DFT results

Q: What does r2SCAN meta-GGA give for neutral S_Cu in cubic Cu3PS4 (copper thiophosphate) in P-43m (calculated in a cell of 32 atoms)?
A: The average displacement of first-nearest-neighbor atoms away from the defect site is 0.191 angstrom and the maximum displacement of a host atom from its unrelaxed position is 0.932 angstrom.

Q: What does r2SCAN meta-GGA give for neutral Sb_Sc in tetragonal HfSbSc in P4/nmm (calculated in a cell of 24 atoms)?
A: The average displacement of first-nearest-neighbor atoms away from the defect site is 0.092 angstrom and the maximum displacement of a host atom from its unrelaxed position is 0.099 angstrom.

Q: What does r2SCAN meta-GGA give for neutral V_Mg in trigonal MgS2TeZn2 in P3m1 (calculated in a cell of 54 atoms)?
A: The average displacement of first-nearest-neighbor atoms away from the defect site is -0.041 angstrom and the maximum displacement of a host atom from its unrelaxed position is 0.147 angstrom.

Task: estimate the DFT (PBEsol) result for neutral V_In (next to 3 Gd and 6 Mg) in hexagonal GdInMg in P-62m (calculated in a cell of 27 atoms).
Answer: average displacement of first-nearest-neighbor atoms away from the defect site -0.087 angstrom and maximum displacement of a host atom from its unrelaxed position 0.126 angstrom

Q: What does r2SCAN meta-GGA give for neutral Pd_Ge (next to 3 Nb and 6 Pd) in hexagonal GeNbPd in P-62m (calculated in a cell of 27 atoms)?
A: The average displacement of first-nearest-neighbor atoms away from the defect site is 0.019 angstrom and the maximum displacement of a host atom from its unrelaxed position is 0.115 angstrom.

Q: What does r2SCAN meta-GGA give for a neutral Al-on-As antisite (site 4 of 4) in Ga3Al2PAs4 in P1 (30-atom cell)?
A: The average displacement of first-nearest-neighbor atoms away from the defect site is 0.021 angstrom and the maximum displacement of a host atom from its unrelaxed position is 0.044 angstrom.

Task: estimate the r2SCAN meta-GGA result for neutral V_Na in monoclinic BK2NaP2 in C2/m (calculated in a cell of 36 atoms).
Answer: average displacement of first-nearest-neighbor atoms away from the defect site 0.114 angstrom and maximum displacement of a host atom from its unrelaxed position 0.452 angstrom

Task: estimate the r2SCAN meta-GGA result for a neutral Cu vacancy (next to 10 Au and 2 Cu) in Au5Cu3 in Cmmm (32-atom cell).
Answer: average displacement of first-nearest-neighbor atoms away from the defect site -0.017 angstrom and maximum displacement of a host atom from its unrelaxed position 0.043 angstrom

Task: estimate the r2SCAN meta-GGA result for neutral Sn_Ge (site 6 of 7) in orthorhombic Ge13Sn in Imm2 (calculated in a cell of 28 atoms).
Answer: average displacement of first-nearest-neighbor atoms away from the defect site 0.128 angstrom and maximum displacement of a host atom from its unrelaxed position 0.149 angstrom

Task: estimate the r2SCAN meta-GGA result for neutral V_Pt in tetragonal Hf2MoPt in P4/mmm (calculated in a cell of 32 atoms).
Answer: average displacement of first-nearest-neighbor atoms away from the defect site -0.021 angstrom and maximum displacement of a host atom from its unrelaxed position 0.031 angstrom

Q: What does r2SCAN meta-GGA give for neutral V_Ir (next to 8 Al and 2 Pt) in tetragonal Al8CuIr2Pt in P422 (calculated in a cell of 24 atoms)?
A: The average displacement of first-nearest-neighbor atoms away from the defect site is -0.057 angstrom and the maximum displacement of a host atom from its unrelaxed position is 0.132 angstrom.

Task: estimate the r2SCAN meta-GGA result for neutral Se_Cu in cubic CuMn2Se4 in Fd-3m (calculated in a cell of 28 atoms).
Answer: average displacement of first-nearest-neighbor atoms away from the defect site 0.187 angstrom and maximum displacement of a host atom from its unrelaxed position 0.231 angstrom

Q: What does r2SCAN meta-GGA give for neutral V_Ir in orthorhombic AlIrLa in Pnma (calculated in a cell of 24 atoms) (remark: doubtful: the result may have an error that comes from the set-up or the analysis)?
A: The average displacement of first-nearest-neighbor atoms away from the defect site is 0.077 angstrom.

Task: estimate the r2SCAN+rVV10 result for a neutral Te-on-Mo antisite (site 2 of 3) in Mo6MnTe6 in C2/m (26-atom cell) (remark: not the ground state).
Answer: average displacement of first-nearest-neighbor atoms away from the defect site 0.156 angstrom and maximum displacement of a host atom from its unrelaxed position 0.398 angstrom

Q: What does r2SCAN meta-GGA give for neutral Ga_Sc (site 3 of 4) in monoclinic ordered Sc0.875Ga0.125N in C2/m (calculated in a cell of 32 atoms)?
A: The average displacement of first-nearest-neighbor atoms away from the defect site is -0.016 angstrom and the maximum displacement of a host atom from its unrelaxed position is 0.019 angstrom.

Task: estimate the r2SCAN meta-GGA result for a neutral Au vacancy in PdAuBi6 in R-3 (32-atom cell).
Answer: average displacement of first-nearest-neighbor atoms away from the defect site -0.125 angstrom and maximum displacement of a host atom from its unrelaxed position 0.328 angstrom